Computed values

α-cristobalite SiO2(101) slab with single (Q3) silanols at a coverage of 4.9 nm⁻², O atom (in C2HO3Ru; bonded to C; one of 2 alike) of the adsorbed product of the step O-Ru(C5H5)(CO)2* + H2O → O-Ru(OH)(CO)2* + CpH (earlier: RuCpEt(CO)2 binds at O-H and loses Et as C2H6), coverage 0.61 per nm² by HSE06 ΔSCF on r2SCAN+rVV10 geometries (remark: its lab check passed, but had no case like this; the product may have lower forms) → O 1s core ionization energy (relative to the vacuum level of the surface with no adsorbate, calibrated using one experimental peak) 540.30 eV, XPS chemical shift of O 1s from the substrate component 2.35 eV
amorphous Al2O3 with a surface OH density of 7.2 nm⁻², surface O atom (bonded to 2 Al; 4.9 Å below the adsorbate-free surface's top heavy atom) beside reacted W(NtBu)2(NMe2)2 (turned into C12H31N4W (with H from the slab, on O)), coverage 0.45 per nm² by HSE06 ΔSCF on r2SCAN+rVV10 geometries (remark: its lab check passed, but had no case like this; one small patch, and a learned potential made the glass; the surface is metastable, as it has a lower form; other products may be lower) → O 1s core ionization energy (relative to the vacuum level of the surface with no adsorbate, calibrated using one experimental peak) 534.54 eV, XPS chemical shift of O 1s from the substrate component -1.45 eV
bare monoclinic HfO2(-111), surface O atom (bonded to 2 Hf, and to Hf of the adsorbate; 0.1 Å above the adsorbate-free surface's top heavy atom) beside intact adsorbed Hf(NEtMe)4, coverage 0.76 per nm² by HSE06 ΔSCF on r2SCAN+rVV10 geometries (remark: its lab check passed, but had no case like this) → O 1s core ionization energy (relative to the vacuum level of the surface with no adsorbate, calibrated using one experimental peak) 534.80 eV, XPS chemical shift of O 1s from the substrate component -0.69 eV